Computed values

| Crystal | System | Functional | Remark | Result |
|---|---|---|---|---|
| native cobalt oxide, modelled as wurtzite CoO(0001) with 5.7 bridging OH/nm² | reaction O-H* + HfCp2Me2 → O-Hf(C5H5)Me2* + CpH (HfCp2Me2 = bis(cyclopentadienyl)dimethylhafnium), 1.40 nm² cell | HSE06-D3(BJ)//r2SCAN+rVV10 | r2SCAN+rVV10 missed its lab check on barriers; a lower path may exist | activation barrier (from the adsorbed state) 0.99 eV; transition-state energy (relative to the separated reactants) 0.13 eV |
| clean (110) surface of molybdenum | reaction MoF6 → MoF4* + F* + F* at a full inhibitor layer of 3-hexyne (bound by hexyne → C6H9* + ½ H2; 3.3 per nm²), 1.54 nm² cell | r2SCAN+rVV10 | not checked against measurements; other bonds change too; the inhibitors move aside, over an unknown barrier | reaction energy (from the separated reactants to the adsorbed products) -1.88 eV |
| clean (110) surface of tungsten | reaction [C4H9S]* + Mo(PhEt)2 → [C4H9S]Mo(PhEt)* + PhEt (Mo(PhEt)2 = bis(ethylbenzene)molybdenum) at a full inhibitor layer of butanethiol (bound by BuSH → C4H9S* + ½ H2; 6.1 per nm²), 1.48 nm² cell, gas at 10 Pa | transition-state theory on optB88-vdW//r2SCAN+rVV10 | not checked against measurements; from a constrained structure, not a true saddle; its electronic state is in doubt; with estimated vibrations | log10 of the rate constant of the reaction from the adsorbed state in s⁻¹ (250 °C) -81.5 |
| amorphous Ta2O5 with 4.7 OH per nm² | reaction O-H* + MoCl5 → O-MoCl4* + HCl at a full inhibitor layer of trimethoxy(propyl)silane (bound by Si(nPr)(OMe)3 + H* → SiC5H13O2* + CH4O; 1.6 per nm²), 1.27 nm² cell | r2SCAN+rVV10 | not checked against measurements; one patch of a glass that a learned potential made; the slab has a lower form | transition-state energy (relative to the separated reactants) 0.07 eV; activation barrier (from the adsorbed state) 1.26 eV; shift of the transition-state energy by the inhibitor (inhibited less uninhibited surface, each at its best site) 2.21 eV; reaction energy (from the separated reactants to the separated products) -0.28 eV |